half-Heusler TiNiGe (space group F-43m) by MACE-MPA-0 (machine-learned potential) → mean atomic volume 15.2 Å^3/atom
Li2SeI6 (space group No. 148) by rVV10 → mean atomic volume 33.2 Å^3/atom